Calculations on an O atom (of a hydroxyl; neighbours Zn at 1.94 Å (which has 4 O), In at 2.09 Å (5 O); H at 0.972 Å; 0.97 Å from the defect) at interstitial H (charge +1; as a hydroxyl; nearest metals In at 2.6 Å, Ga at 2.7 Å, Zn at 2.7 Å, Zn at 2.8 Å and Ga at 3.0 Å) in amorphous InGaZnO₄ (1 eV broadening, energy scale calibrated to ZnO's measured peak) with LAK with a full core hole on r2SCAN geometries (remark: such values missed their lab check; a learned potential made the glass) yield an O K-edge XANES onset energy at σ = 0.25 Mb of 533.14 eV, a centroid energy of the O K-edge absorption spectrum between 528 and 548 eV of 539.47 eV and an E_peak of the O K-edge absorption (single peak) of 535.9 eV.